First-principles data

Task: estimate the r²SCAN result for a Ga atom (with a share of the trapped electrons; neighbours O at 1.86, 1.86 and 1.93 Å; nearest metal In at 2.65 Å; 1.8 Å from the defect) at an O vacancy (charge 0; the missing O was bonded to 2 In and 1 Ga; nearest metals Ga at 1.8 Å, In at 1.8 Å, In at 2.7 Å, Ga at 2.9 Å and Zn at 3.3 Å) in amorphous InGaZnO4 of low density (5.53 g/cm³) (remark: a learned potential made the glass).
Answer: sphere-projected s population difference for the same atom (defective minus defect-free) 0.08